First-principles data

compound  space group  case  theory  remark  result
a-In-Zn-O (In:Zn = 5:1) containing an O_i defect  -  at a site where it rests at charge 0 as a peroxide ion, with O bonded to Zn at 1.98 Å, Zn at 2.05 Å, In at 2.22 Å, and O bonded to Zn at 2.01 Å, In at 2.42 Å, In at 2.44 Å  r2SCAN  a learned potential made the glass; not checked against measurements, and a related check on crystals missed; the RPA puts such levels lower in energy; one site in one model; includes a lasting rearrangement of the glass  transition level (2−/0) below E_c 0.44 eV
AlN(0001) with 75% of the surface Al atoms terminated by OH and 25% by H2O, after adsorption of 4.0 HF/nm²  -  surface area of 1.00 nm² per cell  r2SCAN+rVV10  a rebuilt layer, which a real surface needn't reach; from a provisional projection; the polar slab has an unscreened field; the starting surface has a lower form  ⟨ICOHP⟩ of H–N bonds, added H bound to 1 N -9.09 eV; ICOBI bond index of the H–N bonds, averaged over added H with N coordination number 1 0.81
C  Fd-3m  aluminum–oxygen complex (AlC–OC), charge -2, C1 symmetry, local vibrational mode: the only one, mainly a stretch of C-O  PBEsol at r2SCAN's lattice  -  wave number within the harmonic approximation 1511 cm⁻¹
hexagonal La2O3  P-3m1  Si on La's site next to Sr on La's site, charge +1, spin 1/2, about C1 symmetry, nucleus: Si with 4 O at 1.65 to 1.67 Å, part of the defect, 3.4 Å from the atom with the most spin  HSE06  a lower, rearranged state exists  spin density integrated over the atom's Voronoi cell -0.001 electrons; spin-up minus spin-down p occupation in the atom's PAW sphere -0.001 electrons; atomic d spin population ρ_d (PAW sphere) 0.001 electrons
pristine rutile TiO2(110)  -  reaction Ti* + 2 B(CH3)3(g) → [2 B in Ti's place, with 2 CH3 adsorbed]* + Ti(CH3)4(g) at a top Ti atom (originally bonded to 5 O), surface area of 1.15 nm² per cell  HSE06-D3(BJ)//r2SCAN+rVV10  not checked against measurements; a state may be metastable; sensitive to the slab's thickness  reaction energy ΔE of the surface conversion 2.67 eV
α-quartz SiO2(10-10) with 7.6 vicinal silanols per nm², after adsorbing 0.8 HCl per nm²  -  surface area of 1.31 nm² per cell  r2SCAN+rVV10  -  HOMO level of the slab's upper half relative to vacuum -8.46 eV; conduction band minimum of the slab's upper half relative to vacuum -1.69 eV
a single S adatom on bare tetragonal W2N(001), of the β-Mo2N type  -  -  rev-vdW-DF2  the surface is metastable, as it has a lower form  shortest distance to an W atom at the most stable adsorption site 2.55 Å; adatom z coordinate at its ground-state site, with the clean surface's topmost atom at z = 0 1.34 Å; Bader charge at the most stable site -0.84 e; adatom local spin magnetic moment, magnitude, by Hirshfeld analysis at the energetically most favourable site 0.00 μ_B
Y,P co-doped antipolar orthorhombic Pbca HfO2 with 9.38% Y and 9.38% P on the cation sites  -  fully relaxed Hf26Y3P3O64 supercell, one special quasi-random structure  PBEsol  not checked against measurements  total energy difference with respect to the monoclinic polymorph 60.0 meV per formula unit
As dangling bond (backed by one As, one Ga and one In) with added SH near the interface of Al2O3 on As-terminated In0.5Ga0.5As(001)  -  distance from interface 1 0.9 Å, within In0.5Ga0.5As, upper (001) face ending in As and adjoining Al2O3  HSE06  one site in one model; the carrier is trapped on other atoms nearby; the site was built around H, so may be tight; a lower structure may be missing; the passivant also bonds to other atoms; not checked against measurements  binding energy (positive if bound) relative to a free SH radical, charge 0 before and after 2.15 eV; SH removal energy to a free SH radical with E_F at the In0.5Ga0.5As valence-band maximum 2.15 eV
amorphous In-Ga-Zn-O (In:Ga:Zn = 2:1:3)  -  H atom (of a hydroxyl; nearest O at 1.005 and 1.64 Å; its O has In at 2.20 Å (which has 5 O), Zn at 2.26 Å (5 O), In at 2.40 Å (6 O)) at interstitial H (charge +1; as a hydroxyl; nearest metals In at 2.5 Å, In at 2.6 Å, Ga at 2.6 Å, Zn at 2.7 Å and In at 2.7 Å)  r2SCAN  such values missed their lab check, which had only other elements; a learned potential made the glass  ²H NMR quadrupolar coupling parameter C_Q 0.179 MHz; asymmetry η_Q of the quadrupole coupling tensor 0.06
(010) surface of β (C2/m) Ga2O3  -  μ_H2O − E_H2O(gas) = -1.0 eV at 0 K, lowest-energy termination among those considered  r2SCAN+rVV10  not checked against measurements  H2O coverage 5.8 H2O per nm²
3C-SiC  -  gold on the silicon site (AuSi), 3C polytype, charge -1, spin 1, about C3v symmetry, nucleus: Au with 4 C at 2.11 to 2.14 Å, part of the defect and with the most spin  DD-PBE0 on HSE06 geometries  transition-metal guests' couplings missed their lab check; the ground state is unsure; the orbital term is left out, and may be large  isotropic part of the ¹⁹⁷Au hyperfine tensor -56.6 MHz; gold-197 anisotropic hf parameter b (A∥ = a + 2b) -10.5 MHz
N on O's site near the interface of amorphous Al2O3 on amorphous In3GaZn2O8  -  6.9 Å into the amorphous In3GaZn2O8 from interface 1  HISS  one site in one model; a metastable level in HSE06; includes a wider rearrangement of the stack; its depth differs with its charge; the same calculation in HSE06 missed its lab check  Fermi level above the amorphous In3GaZn2O8 VBM at which charge states +5 and +4 have equal formation energy 2.09 eV; Fermi level above the amorphous In3GaZn2O8 VBM at which charge states +4 and +3 have equal formation energy 1.99 eV
polar orthorhombic (Pca21) Hf0.5Zr0.5O2 with Al on 6.25% of the cation sites and compensating vacancies on 1.56% of the O sites  -  (001) film at +1% biaxial strain, one quasi-random Hf15Zr15Al2O63 cell, uniform polarization reversal through the tetragonal structure  r2SCAN  not checked against measurements; the tetragonal structure is distorted  polarisation switching barrier 35.9 meV per formula unit; end-point energy difference of the switching path (final minus initial) at fixed dopant arrangement 32.4 meV per formula unit; P_sp (half the switching charge along c) 36.7 μC/cm²
bare Ta(110)  -  C atom (in C2H5Ga; bonded to 3 H and C) of reacted GaEt3 (split into C2H5Ga (on Ta), C2H5 (on Ta), C2H4 (on Ta) and H (on Ta)), coverage 0.81 per nm²  PBEsol ΔSCF on r2SCAN+rVV10 geometries  its lab check passed, but had no case like this; other products may be lower; the hole is probably overscreened in this small cell; a charge-transfer final state, so the main line may lie higher  C 1s binding energy (referenced to the Fermi level, calibrated to one measured line) 284.89 eV
(111) facet of BaF2  -  ligand transfer F* + BCl3 → Cl* + BFCl2, which hands Cl to a top Ba atom (originally bonded to 7 F), surface area of 1.48 nm² per cell  r2SCAN+rVV10  -  ZPVE correction to the adsorption energy before reaction 0.03 eV; zero-point energy correction to the reaction energy, from separated reactants to separated products 0.03 eV